Computed values

- A-type La$_{2}$O$_{3}$, nearest-neighbor $\mathrm{Hf_{La}}$–$\mathrm{V_{La}}$ pair, charge +1, spin 1/2, about C1 symmetry, nucleus: La with 7 O at 2.28 to 2.80 Å, 4.0 Å from the atom with the most spin: r2SCAN on HSE06 geometries (remark: a lower, rearranged state exists; the isotropic part lacks core polarization) ¹³⁹La Fermi contact hyperfine coupling -4.70 MHz, anisotropic ¹³⁹La hyperfine coupling constant b (A∥ = a + 2b) 0.91 MHz